IrSnTe4 (C2/m), (010) surface, 8.2 Å film by GGA-PBEsol → calculated band gap 0.0 eV
Cd2Mg2S3Te(11-20) surface (P3m1), 8.4-Å-thick slab by r²SCAN+D3(BJ) → calculated band gap 2.3 eV
TiHf3Se6Te2 (P2/m) by rVV10 → density of states within about 0.4 eV of the Fermi level 0.328 states/eV per atom
Sr2GeAsSb (P-1), Ga on the Ge site, on 1 of 6 sublattice sites by SG4 → density of states within about 0.4 eV of the Fermi level 0.203 states/eV per atom
intermetallic Ag3Al (P-6m2) by HSE (remark: doubtful: it includes the strain energy of another functional's geometry) → formation energy 0.0 eV/atom
Cs2SrSn2Se4 (C2/m) by r²SCAN → electron effective mass 0.36 m_e
PbGaIO6 (P312) by optPBE-vdW → hole mass (harmonic mean over directions) 0.675 m_e
rubidium lithium iridium hydride (Rb2LiIrH6) (P-3m1) by HSE → calculated smallest direct gap 4.784 eV
FePd8 (I4/mmm), neutral Pd vacancy (next to 1 Fe and 11 Pd), 27-atom cell by r²SCAN (remark: doubtful) → net spin moment of the cell 17.05 μB
Li2BrI (I-42d), (110) surface, 4.3 Å film by HSE → ionization potential 7.6 eV
InGeO3(10-10) surface (P-31m), 18.5-Å-thick slab by HSE → electron affinity 3.7 eV
cesium lutetium silver fluoride (Cs2LuAgF6) (Fm-3m), (110) facet, 9.7-Å-thick slab by WC → ionization potential 5.8 eV
intermetallic TiPdAl (P6_3/mmc), neutral antisite Ti on the Pd sublattice, 36-site supercell by r²SCAN → density of states within about 0.4 eV of the Fermi level 0.652 states/eV per atom
Zr5P2Se4 (C2/m), neutral P self-interstitial, pure-element reservoirs, 33-atom supercell by rVV10 → formation energy 1.9 eV
Mg2NF (I41/amd), P substituting for N, 1 in 10 by r²SCAN → calculated widest gap near the Fermi level 2.679 eV, calculated gap between filled and empty levels 2.679 eV
3R-CuYO2, Si on the O site, doped with 6.25% silicon by DD-r²SCANH → calculated widest gap near the Fermi level 1.754 eV, calculated gap between filled and empty levels 1.754 eV, net spin moment of the cell 2 μB, largest spin moment on one atom 0.378 μB [measured: undoped CuYO2 (phase not stated): optical gap = 3.5 eV]
scandium cobalt silicide (Sc2Co2Si) (Immm) by GGA-PBEsol → lowest optical phonon at the zone centre (negative if imaginary) 158.9 cm⁻¹
intermetallic TiAu2 (I4/mmm) by r²SCAN → lattice constant a 3.434 Å, lattice constant c 8.583 Å [measured: a = 3.419, c = 8.514 Å (C11b)]
Zn2AgBO4 (I-42m) by HSE → calculated band gap 2.1 eV
Ga (Cmcm), (010) surface, 12.0 Å film by GGA-PBEsol → work function 4.4 eV [measured: Ga (Cmce): work function = 4.25 eV]
TeSe3O8 (C2) by MACE-MPA-0 (machine-learned potential) (remark: doubtful: the cell and its end members may not have kept one structure) → energy of mixing from TeO2 and SeO2 in the P41212 structure -21.29 meV/atom
Cd2OS (Pmmn) by r²SCAN → volume 18 Å³/atom
Ta10W (C2/m), (001) surface, 6.2 Å film by EAM (force field) → surface energy 2.5 J/m2
scandium rhodium copper silicide (ScRhCuSi2) (I-4m2), (100) facet, 7.7-Å-thick slab by HSE → work function 4.2 eV